OsZrP (No. 189) (compare: mixture) was studied in PBEsol, where its PBEsol band gap equals 0.00 eV. Experimentally, it has a band gap of 0 eV (C22 (Fe2P type), a metal, no gap).